{"compound": "SrS(100)/MgO(100) heterojunction, fit 2", "method": "r2SCAN+rVV10 with HSE06 band edges", "E_v(SrS) - E_v(MgO) [eV]": 1.28, "E_c(SrS) - E_c(MgO) [eV]": -2.00}
{"compound": "F-43m AlAs(111)B on R3m InSe(0001), fit 2", "method": "r2SCAN+rVV10", "work of separation per unit area [J m⁻²]": 0.440, "shortest interfacial contact distance [angstrom]": 2.49, "interfacial dipole shift [eV]": 0.541}
{"compound": "junction between InxGa1−xN (x = 0.125) and AlxGa1−xN (x = 0.5), (10−10) orientation, at the in-plane lattice constant of GaN", "method": "HSE06 with spin–orbit coupling", "remark": "this method failed a lab check: barrier for holes", "E_v(In0.125Ga0.875N) - E_v(Al0.5Ga0.5N) [eV]": 0.421}
{"compound": "hafnium monoboride (HfB)", "space_group": "#63", "method": "r2SCAN", "formation energy per atom [eV per atom]": -0.8, "measured": "HfB (phase not stated): formation enthalpy = -47 kcal/mol, or -1.02 eV/atom (298 K)"}
{"compound": "TaS2(0001) on hexagonal GaN(0001)B, fit 3", "method": "r2SCAN+rVV10", "shortest interfacial contact distance [angstrom]": 2.59, "interfacial dipole shift [eV]": 0.790}
{"compound": "Ti6SnN3", "space_group": "#63", "system": "compare: mixture", "method": "RPBE against the same mixture relaxed again", "E_RPBE(compound) − E_RPBE(competing-phase mixture) [meV atom⁻¹]": 36}
{"compound": "V3CrB2", "space_group": "Amm2", "method": "r2SCAN", "formation energy per atom [eV per atom]": -0.6}
{"compound": "MoSe2(0001)/CdZnTe2(100) [zincblende (110)] heterojunction", "method": "r2SCAN+rVV10 with HSE06 band edges", "E_v(MoSe2) - E_v(CdZnTe2) [eV]": -0.0312, "E_c(MoSe2) - E_c(CdZnTe2) [eV]": -0.159}
{"compound": "junction between InxGa1−xAs (x = 0.9375) and In0.5625Al0.4375As0.375Sb0.625, (001) orientation, at the in-plane lattice constant of In0.875Al0.125As", "method": "HSE06 with spin–orbit coupling", "E_c(In0.5625Al0.4375As0.375Sb0.625) - E_c(In0.9375Ga0.0625As) [eV]": 0.926, "E_v(In0.9375Ga0.0625As) - E_v(In0.5625Al0.4375As0.375Sb0.625) [eV]": -0.369, "computed energy gap of In0.9375Ga0.0625As [eV]": 0.322, "computed energy gap of In0.5625Al0.4375As0.375Sb0.625 [eV]": 0.880}
{"compound": "LaZn5(10-10) on Ga2AsP(001) [zincblende (100)]", "method": "r2SCAN+rVV10", "shortest interfacial contact distance [angstrom]": 2.32, "interfacial dipole shift [eV]": -1.35}
{"compound": "HfTi3N4", "space_group": "#65", "method": "r2SCAN", "cell volume per atom [Å^3/atom]": 10}
{"compound": "Ir(110)/rhombohedral LaAlO3(10-14) contact", "method": "r2SCAN+rVV10 with HSE06 band edges", "remark": "this method failed a lab check: a barrier's change between two metals on one substrate", "n-type barrier height [eV]": 2.28, "p-type barrier height [eV]": 2.97}